We ran r2SCAN on Ag₃F₁₂KMn₄ [Amm2] and found that its magnetic moment is 0.00 μB/atom.